Computed values

reaction Ir(EtCp)(cod)* → Ir(cod)* + (EtCp)* on Ir(100), cod: 1,5-cyclooctadiene by r²SCAN+rVV10//rev-vdW-DF2 (remark: this method puts whole depositions too far uphill) -> reaction energy for separately adsorbed reactants and products -4.26 eV
α-Al2O3(1-102) hydroxylated to 4.1 terminal OH and 4.1 bridging OH per nm², etch step HCl(g) → Cl (on 1 Al) + H (on 1 OH) (HCl splitting its H-Cl bond, starting over Al and O), 1.22 nm² slab model by RPBE//r²SCAN+rVV10 (remark: not checked against measurements) -> ΔE_rxn from isolated reactants to product -0.85 eV, energy of the same dissociation from the separated reactants to its lowest product found, which may be bonded otherwise than in the equation -0.96 eV